Computed values

Within transition-state theory on r²SCAN+rVV10, the reaction Zn-O + H2 → Zn-H + H-O of one molecule with one Zn-O bond in ZnSnO3 glass (for a single typical 1.99 Å bond, target Zn 4-fold coordinated by O, leaving O 4-fold by Zn at 90°, 109° and 113° to the bond) (remark: not checked against measurements; a learned potential made the glass; other bonds change too; the search is unsure in glasses with a metal; reducing the cations instead may be far more favourable; a higher saddle may lie on the way; no tunnelling or back reaction) is found to have a lg r at 400 °C (reaction frequency r per bond in s⁻¹, gas uptake equilibrated at 1 bar) of -6.1 and a lg r at 900 °C (reaction frequency r per bond in s⁻¹, gas uptake equilibrated at 1 bar) of -0.6. Within RPBE, W_Cu at the Al-terminated θ-CuAl2(001)/Ta-terminated WC-type TaN(0001) coincidence interface (solute coverage 1 atom per 1.08 nm², 3:15 coincidence cell, 15° rotation, TaN strained 0.1% and -3.7%) (remark: the same calculation in r2SCAN missed its lab check; an idealized interface, with no sites tried inside the TaN; may depend strongly on the coverage; the conductor would break within itself first; the fracture surfaces are metastable) is found to have a Rice-Wang strengthening energy per solute atom (positive = strengthening, negative = embrittling), solute remaining on the CuAl2 surface of -0.36 eV. A hydroxyl's O at an O vacancy holding two H (charge +2) in gallium zinc oxide (amorphous, 1 Ga per 2 Zn) was studied in HSE06 ΔSCF on r²SCAN geometries (remark: a learned potential made the glass; without the cell's charged background, about 0.2 eV higher per unit of positive charge; some sites include a lasting rearrangement of the glass), where its O 1s XPS binding-energy shift from the element's mean in the defect-free film (7-site average) equals 1.60 eV, its O 1s chemical shift with respect to the average O 1s binding energy in the defect-free film, lowest of 7 sites equals 0.81 eV and its O 1s core-level binding energy shift relative to the O average in the defect-free film (maximum over 7 sites) equals 2.21 eV. Within r²SCAN with HSE06 band edges, Bi on Se's site in zinc-blende ZnSe in F-43m (remark: a charge may not be stable; this method missed its lab check) is found to have a most positive stable charge state of 2 e. Within r²SCAN + T-matrix and Boltzmann transport, Cr replacing Sn (CrSn) in rutile SnO2 (neutral defect with 2 unpaired electrons, concentration 1 × 10²⁰ cm⁻³) (remark: this method missed its lab check; leaves out scattering by the defect's spin or reorientation) is found to have a mean phonon-defect scattering rate at 1.5 THz (force-constant perturbation only) of 0.59 ns⁻¹, a mean phonon-defect scattering rate at 2 THz (force-constant perturbation only) of 1.9 ns⁻¹, a mean phonon-defect scattering rate at 3 THz (force-constant perturbation only) of 10 ns⁻¹, a mean phonon-defect scattering rate at 4 THz (force-constant perturbation only) of 36 ns⁻¹, a mean phonon-defect scattering rate at 6 THz (force-constant perturbation only) of 37 ns⁻¹ and a mean phonon-defect scattering rate at 8 THz (force-constant perturbation only) of 98 ns⁻¹. Within r²SCAN+rVV10, a single Ru adatom on Co(0001) covered by one pseudomorphic Cu layer (remark: not checked against measurements; the added element's arrangement is assumed) is found to have a ΔE_hop, easy direction of 0.028 eV. Within CCSD(T)//ωB97X-D3(BJ), the gas-phase protolysis Al(CH3)2(NH2) + NH3 → Al(CH3)(NH2)2 + CH4 (remark: the same calculation in ωB97M-V missed its lab check on activation energies) is found to have a 298 K activation enthalpy for the singlet channel measured from the separated-reactant asymptote of 41.4 kJ/mol. Within HSE06 ΔSCF on r²SCAN geometries, an In atom (neighbours O at 2.07, 2.07, 2.08, 2.13 and 2.23 Å; nearest metal Zn at 3.25 Å; 2.8 Å from the defect) at interstitial H (charge +1; as a hydroxyl; nearest metals Zn at 2.3 Å, In at 2.6 Å, In at 2.7 Å, In at 2.8 Å and In at 3.0 Å) in indium zinc oxide (amorphous, 2 In per 1 Zn) (remark: not checked against measurements; a learned potential made the glass; without the cell's charged background, about 0.2 eV higher per unit of positive charge) is found to have an In 3d core-level binding energy shift relative to the In average in the defect-free film of -0.07 eV. Within ωB97X-D3(BJ), the protolytic elimination of HCl from MoCl5 + CH3CH2OH to form Mo(CH3CH2O)Cl4 in the gas phase is found to have a length of the newly formed Mo–O bond in the first product of 1.76 Å, a Mayer bond order of the first product's new molybdenum–oxygen bond of 1.20, a first product's Hirshfeld charge on molybdenum of 0.72 e, a length of the new hydrogen–chlorine bond in the second reaction product of 1.28 Å and a Mayer bond order of the new H-Cl bond in the second product of 0.99. Within r²SCAN ΔSCF on r²SCAN+rVV10 geometries, a Ga atom (bonded to 3 C, and to As of the surface) of intact adsorbed GaMe3 on clean GaAs(110) (surface coverage 0.74 nm⁻²) (remark: its lab check passed, but had no case like this; its calibration, in a metal, may not carry over; at best metastable, as a reacted form is lower) is found to have a Ga 2p3/2 core ionization energy (relative to the vacuum level of the surface with no adsorbate, calibrated using one experimental peak) of 1121.02 eV. B on Si's site in ZrSiO4 in I41/amd was studied in DD-RSH-CAM (remark: this method missed its lab check), where its (+1/0) level relative to the valence band maximum equals 2.12 eV, its (+1/0) level's depth below the conduction band minimum equals 5.88 eV, its (0/−1) level relative to the valence band maximum equals 2.46 eV and its (0/−1) level's depth below the conduction band minimum equals 5.54 eV. Within rev-vdW-DF2//r²SCAN+rVV10, the removal of one surface atom as Al(g) on initially clean Al(100) after adsorption of 0.8 N atoms per nm² (cell area 1.27 nm²) (remark: not checked against measurements; a rebuilt layer, which a real surface needn't reach; an upper bound) is found to have a ΔE_rem (minimum over sites found, any ligands supplied by the surface) of 4.22 eV. CH3N(CH3)CH2C(CH3)O(ads) → CH3CCH2N(CH3)CH3(ads) + O(ads) on Al-terminated Ni2Al3(10-11) was studied in r²SCAN+rVV10//rev-vdW-DF2 (remark: the same calculation in rev-vdW-DF2 missed its lab check; the barrier may be far too high, as the path may not begin at the reactant's lowest pose), where its activation barrier relative to the adsorbed reactant equals 0.94 eV and its transition-state energy referenced to the vapor-phase reactant equals -2.40 eV. Within HSE06 hybrid DFT, a W–F defect pair (W_In–F_i) in InGaZnO4 in P2/m (cation-ordered model, 6-fold O-coordinated In site, mean neighbour distance 2.19 Å, spin moment 0 μB at charge +2 and 1 μB at charge +1, higher-energy local minimum at charge +1) is found to have a (+2/+1) level relative to the valence band maximum of 2.35 eV and a (+2/+1) level's depth below the conduction band minimum of 0.67 eV. Within harmonic transition-state theory on RPBE//rev-vdW-DF2, the reaction Si2H6* → SiH3SiH2* + H* on Rh(211) precovered with 5.6 Cl per nm² (1.07 nm² cell) (remark: an adsorbed state may be short-lived; only a state on top of the layer, and a chemisorbed one may have been missed; it may split as it lands; the saddle has no imaginary mode on a rigid slab; the saddle is mainly another motion than the bond's breaking; the reactant is unbound in this method, so this means little) is found to have a log10 of the forward rate constant in s⁻¹ at 200 °C of 9.0, a log10 of the forward rate constant in s⁻¹ at 300 °C of 9.5 and a log10 of the forward rate constant in s⁻¹ at 400 °C of 9.8. A C atom (in C5H5Mg; bonded to H, 2 C and Mg; one of 5 alike) of reacted MgCp2 (turned into C10H10ClMg (with Cl from the slab, on Cl and Si)) on Si0.5Ge0.5(100)-(2×1), with one Cl on each dimer atom (coverage 0.82 per nm²) was studied in PBEsol ΔSCF on r²SCAN+rVV10 geometries (remark: not checked against measurements; one random arrangement of the alloy; other products may be lower), where its C 1s binding energy shift relative to C bonded to H, 2 C and Mg in gas-phase MgCp2 equals -0.66 eV. Within r²SCAN-D4//ωB97X-D3(BJ), the gas-phase dissociative electron attachment e⁻ + Ta(CH2SiMe3)Cl4 → TaCl4⁻ + CH2SiMe3 (remark: not checked against measurements; a ground state's spin is unsure) is found to have a reaction threshold energy from thermochemistry at 0 K of 0.80 eV. Within DD-PBE0 on HSE06 geometries, a F–Zr defect pair (FO–ZrHf) in m-HfO2 (charge 0, spin 1/2, on the O site with 3 Hf at a mean 2.08 Å, about C1 symmetry, nucleus: Hf with 7 O at 2.05 to 2.28 Å, 3.57 Å from the atom with the most spin) (remark: hardly checked against measurements for such a metal; the isotropic part lacks core polarization) is found to have a ¹⁷⁷Hf isotropic hyperfine parameter a_iso of 8.64 MHz and a dipolar ¹⁷⁷Hf hyperfine coupling constant T (A∥ = a_iso + 2T) of 0.33 MHz. the reaction Ru(chd)* → Ru(cyclo[CH2CHCHCHCHCH])* + H* on Ru(10-15) precovered with 13.3 O per nm² (1.35 nm² cell, chd: 1,3-cyclohexadiene) was studied in rev-vdW-DF2 (remark: this method missed its lab check on clean surfaces' barriers; the barrier may be too high, as the path starts above the reactants' lowest state; the search may have missed a lower arrangement of the layer; the barrier may be too low, as DFT didn't follow the whole path; it binds differently on the clean surface), where its transition-state destabilisation relative to the clean surface, both energies referenced to the gas (positive = less stable) equals 2.11 eV. Within ωB97M-V//ωB97X-D3(BJ), the gas-phase protolysis Mo((CH3)3CN)2Cl2 + N2H4 → Mo((CH3)3CN)2(NH2NH)Cl + HCl is found to have an Eckart tunnelling correction κ for the highest-energy TS at 100 °C of 1, an Eckart tunnelling correction κ for the highest-energy TS at 200 °C of 1, an Eckart tunnelling correction κ for the highest-energy TS at 300 °C of 1 and an Eckart tunnelling correction κ for the highest-energy TS at 400 °C of 1. Within HISS, H interstitial near the o-HfO2(100)/a-SiO2 interface (1.8 Å into the amorphous SiO2 from interface 1, bonded to 1 O at charge +1, bonded to 1 Si at charge -1, Fermi level at the VBM of orthorhombic HfO2, against H2 molecules) (remark: one site in one model; not checked against measurements) is found to have a formation energy (q = +1) of -4.03 eV and a formation energy (q = -1) of 4.71 eV. Within ωB97M-V/SMD//B3LYP-D4, the first transition state for Zr-O bond cleavage by F⁻ in the ZrO2 cluster model Zr(OH)3-OZr(OH)3 in water (4 further explicit waters, etchant at 1 mol/L, a path on which the metal first binds the new group; at this point: Zr-F forms) is found to have a bond order (Wiberg) of the Zr–O linkage to the departing fragment of 0.49, a central Zr atomic charge (IAO) of 1.72 e, a leaving-oxygen IAO charge of -0.83 e and a Wiberg bond order (WBO) of the forming zirconium–fluorine bond of 0.10. the aqueous conversion of [Co(C9H6NO)(H2O)4]⁺ (octahedral, quartet, ligand bound by 1 phenolic O and 1 ring N) to [Co(C9H6NO)(H2O)3]⁺ (trigonal bipyramidal, quartet, ligand bound by 1 phenolic O and 1 ring N) (balanced by liquid water; ligand, in any protonation state: 8-hydroxyquinolinate) was studied in ωB97M-V/SMD//B3LYP-D4 with no outer waters (remark: not checked against measurements), where its ΔG° at 25 °C equals 13.6 kJ/mol. A Ti atom (bonded to 3 O at 1.90 to 2.24 Å and 4 N at 2.01 to 2.64 Å; bonded to the added O; 0.5 Å outside the electrode's outer plane) at O on N's site (in the electrode's outer plane) in a stack of a-ZrO2 between two TiN(001) contacts (5.2 extra O/nm²) was studied in r²SCAN ΔSCF (remark: atoms' shifts narrowly missed their lab check; one small model of the interface), where its change in the same atom's Ti 2p binding energy on introducing the defect equals 0.08 eV. An O atom (bonded to 1 In and 2 Ga; 3.82 Å from the defect) at interstitial H (charge -1; as H on metal; nearest metals Ga at 1.9 Å, Ga at 2.0 Å, In at 2.0 Å, Zn at 2.6 Å and In at 3.3 Å) in amorphous phase of In-Ga-Zn-O with 2:3:1 cation stoichiometry was studied in r2SCAN meta-GGA (remark: such values missed their lab check; a learned potential made the glass; usually not the lowest form at this charge), where its C_Q(¹⁷O) equals 3.92 MHz and its asymmetry parameter η of the electric field gradient tensor equals 0.55. Within r²SCAN with a full core hole, an O atom (neighbours Ga at 1.91 Å (which has 5 O), Zn at 1.93 Å (4 O), Zn at 1.97 Å (5 O)) in amorphous phase of In-Ga-Zn-O with 2:1:2 cation stoichiometry (defect-free, melt-quenched sample 6, broadened by 1 eV, energy scale aligned to the experimental peak of ZnO) (remark: not checked against measurements; a learned potential made the glass) is found to have an O K-edge absorption cross section at the 1st of 3 peaks of 1.03 Mb, an O K-edge XAS peak cross-section (peak 2 of 3) of 0.54 Mb and an O K-edge XAS peak height (absolute cross section, 3rd of 3 peaks) of 0.48 Mb. Within r²SCAN+rVV10, one S atom on free-standing monolayer h-BN with a four-atom hole (one N and its three neighbours) whose 6 rim atoms are replaced by O (at the transition state for passing through) (remark: a lower path may be missing) is found to have a calculated gap between the highest occupied and lowest unoccupied states at Γ for a sheet supercell of 68 atoms of 2.26 eV. Within rev-vdW-DF2 on r²SCAN+rVV10 geometries, the reaction Si-O + NH3 → Si-NH2 + H-O of one molecule with one Si-O bond in reduced-density amorphous SiO2 (at a typical Si–O–Si linkage of 146°, breaking bond 1.61 Å, target Si bonded to 4 O, leaving O to 2 Si) (remark: barely checked against measurements; the glass is a bond-switching model; probably about 0.2 eV too low, to judge by coupled cluster on molecules) is found to have a transition state energy E_TS (referenced to the free gas and pristine glass) of 1.58 eV. Within optB86b-vdW, ZrSSe (S-Zr-Se upward) on ZrSe2, AbC BaC stacked heterobilayer (stacking written from the bottom layer up, anion sites capitalized, lattice mismatch fully accommodated by strain) (remark: not checked against measurements; sensitive to the choice of valence shells) is found to have a stacking energy with respect to AbC AcB of -0.57 meV per unit cell and a perpendicular distance between facing atomic planes of neighbouring layers of 3.046 Å. Within r²SCAN+rVV10 on rev-vdW-DF2 geometries, an ordered monolayer of the carboxylic acid C7H5F9O2 (R-COOH → RCOO* + ½ H2, R = 1H,1H,2H,2H-perfluorohexyl) on bare Pt(111) (3 molecules per nm², 1 per cell) (remark: this kind of calculation missed its lab check; such changes were mostly too negative) is found to have a work function change upon coating of -0.07 eV. An O atom (bonded to 1 In, 1 Ga and 2 Zn; 3.03 Å from the defect) at an O vacancy (charge +2; the missing O was bonded to 4 In; nearest metals In at 2.3 Å, In at 2.4 Å, In at 2.4 Å, Zn at 2.8 Å and In at 3.3 Å) in amorphous In-Ga-Zn oxide (In:Ga:Zn = 1:1:2) was studied in LAK on r²SCAN geometries (remark: such values missed their lab check; a learned potential made the glass; includes a lasting rearrangement of the glass), where its C_Q(¹⁷O) equals -2.99 MHz. Within rev-vdW-DF2, an ordered monolayer of the phosphonic acid C11H25O4P (R-PO(OH)2 → RPO3H* + H*, R = 11-hydroxyundecyl, H* on a surface anion) on clean AlN(10-10) surface (molecules packed at 4.32 per nm², 2 to a cell) (remark: this kind of calculation missed its lab check; such tilts were far too large; protons moved, so the layer isn't quite the equation's product; the molecules pull a cation off the surface, and may etch it) is found to have an average inclination of the tails to the substrate normal of 41.5 deg.